Computed values

When LiAgTe2F10 (space group No. 13) is calculated with r2SCAN+D4, the ρ is 4.57 g/cc and the energy above the lowest-energy combination of other phases is 13 meV atom⁻¹.
When TiV(BO3)2 (space group No. 148) is calculated with r2SCAN, the ρ is 3.91 g/cc, the energy above the lowest-energy combination of other phases is -2 meV atom⁻¹ and the cohesive energy (E_coh) is 6.64 eV atom⁻¹.
We ran r2SCAN+U on NiMnRh2O6 (space group No. 146) and found that its ρ is 6.84 g/cc and its energy above the lowest-energy combination of other phases is 27 meV atom⁻¹.
When cubic antiperovskite Ca3PbN is calculated with PBE, the ρ is 4.72 g/cc, the energy above the lowest-energy combination of other phases is -92 meV atom⁻¹, the cohesive energy (E_coh) is 3.54 eV atom⁻¹ and the DOS at EF is 0.86 per eV per atom.
We ran r2SCAN+U+rVV10 on WRe3N4Cl8 (space group No. 5) and found that its ρ is 5.76 g/cc and its energy above the lowest-energy combination of other phases is 167 meV atom⁻¹.
When h-Fe3O4 (space group No. 63) is calculated with r2SCAN, the ρ is 5.71 g/cc, the energy above the lowest-energy combination of other phases is 108 meV atom⁻¹ and the cohesive energy (E_coh) is 5.15 eV atom⁻¹. As measured, Fe3O4 (cubic, Fd-3m) has a cohesive energy of 4.97 eV per atom (atomization enthalpy at 298 K, thermochemical cycle). As measured, Fe3O4 (inverse spinel, Fd-3m) has a density of 5.2 g/cm³.
We ran r2SCAN on BaMnSi (space group No. 129) and found that its ρ is 4.65 g/cc, its energy above the lowest-energy combination of other phases is -30 meV atom⁻¹, its cohesive energy (E_coh) is 3.73 eV atom⁻¹ and its DOS at EF is 0.14 per eV per atom.
We ran r2SCAN+rVV10 on Cs2NiI4 (space group No. 123) and found that its ρ is 4.07 g/cc, its energy above the lowest-energy combination of other phases is 150 meV atom⁻¹ and its cohesive energy (E_coh) is 2.78 eV atom⁻¹.
When Rb2TaAgPo4 (space group No. 70) is calculated with r2SCAN+rVV10, the ρ is 6.82 g/cc, the energy above the lowest-energy combination of other phases is 3 meV atom⁻¹ and the cohesive energy (E_coh) is 3.38 eV atom⁻¹.
We ran r2SCAN on Hf2Ni4Be13 (space group No. 12) and found that its ρ is 6.38 g/cc, its energy above the lowest-energy combination of other phases is 21 meV atom⁻¹, its cohesive energy (E_coh) is 4.59 eV atom⁻¹ and its DOS at EF is 0.30 per eV per atom.
We ran r2SCAN+U on Ti2V7O11 (space group No. 1) and found that its ρ is 5.01 g/cc and its energy above the lowest-energy combination of other phases is 38 meV atom⁻¹.
We ran r2SCAN+D3 on Lu2Al2C3 (space group No. 166) and found that its ρ is 8.09 g/cc, its energy above the lowest-energy combination of other phases is -62 meV atom⁻¹ and its DOS at EF is 0.05 per eV per atom.
When RbTi(CO3)2 (space group P-4n2) is calculated with r2SCAN+rVV10, the ρ is 2.92 g/cc and the cohesive energy (E_coh) is 5.81 eV atom⁻¹.
We ran r2SCAN on Ti4Nb9 (space group No. 87) and found that its ρ is 7.42 g/cc, its cohesive energy (E_coh) is 5.84 eV atom⁻¹ and its DOS at EF is 1.637 per eV per atom.
When NaSnAs (space group No. 160) is calculated with r2SCAN+rVV10, the ρ is 4.37 g/cc, the energy above the lowest-energy combination of other phases is 29 meV atom⁻¹ and the cohesive energy (E_coh) is 2.94 eV atom⁻¹.
When ZnFe5O8 (space group No. 160) is calculated with r2SCAN+U, the ρ is 5.21 g/cc.
We ran r2SCAN+rVV10 on BeGa2Te4 (space group No. 82) and found that its ρ is 5.52 g/cc, its energy above the lowest-energy combination of other phases is -8 meV atom⁻¹ and its cohesive energy (E_coh) is 3.26 eV atom⁻¹.
When MnFe2CoB4 (space group No. 6) is calculated with r2SCAN, the ρ is 6.94 g/cc, the cohesive energy (E_coh) is 5.55 eV atom⁻¹ and the DOS at EF is 0.418 per eV per atom.
We ran r2SCAN+U on Ca2ThMoO6 (space group No. 4) and found that its ρ is 6.16 g/cc and its energy above the lowest-energy combination of other phases is 86 meV atom⁻¹.
We ran r2SCAN on GdMgAu5 (space group I-4m2) and found that its ρ is 14.34 g/cc, its energy above the lowest-energy combination of other phases is 2 meV atom⁻¹, its cohesive energy (E_coh) is 3.88 eV atom⁻¹ and its DOS at EF is 0.35 per eV per atom.
When TlHg2SbTe4 (space group No. 164) is calculated with r2SCAN+rVV10, the ρ is 7.51 g/cc, the energy above the lowest-energy combination of other phases is 27 meV atom⁻¹ and the cohesive energy (E_coh) is 2.26 eV atom⁻¹.
We ran PBE on MnRhTe (space group F-43m) and found that its ρ is 8.14 g/cc, its energy above the lowest-energy combination of other phases is 91 meV atom⁻¹, its cohesive energy (E_coh) is 4.22 eV atom⁻¹ and its DOS at EF is 0.50 per eV per atom.
We ran r2SCAN+rVV10 on Ni2BeBi (space group No. 129) and found that its ρ is 9.33 g/cc, its energy above the lowest-energy combination of other phases is 66 meV atom⁻¹, its cohesive energy (E_coh) is 4.23 eV atom⁻¹ and its DOS at EF is 0.41 per eV per atom.
When Rb3Cl2 (space group R-3m) is calculated with optB86b-vdW, the ρ is 2.44 g/cc, the energy above the lowest-energy combination of other phases is 38 meV atom⁻¹ and the DOS at EF is 0.18 per eV per atom.